Simulation summary

## amorphous SiO2 with 4.1 F per nm², C atom (in C3H6O; bonded to 3 H and C; C-C 1.52 Å) of reacted acetone (inserted into a surface Si-O bond), coverage 0.69 per nm²
HSE06 ΔSCF on r²SCAN+rVV10 geometries results
remark: not checked against measurements; one small patch, and a learned potential made the glass; the surface is metastable, as it has a lower form; other products may be lower
core-level C 1s binding-energy shift (relative to C bonded to 3 H and C in gaseous acetone): -0.27 eV